Computed values

When free-standing 2H-MoSe$_{2}$ monolayer with an Ni interstitial inside the layer is calculated with HSE, the q at E$_{F}$ = E$_{VBM}$ + E$_{g}$/2 is 0.00 e, the largest stable q (signed) is 0.00 e and the most negative stable charge state is -1 e.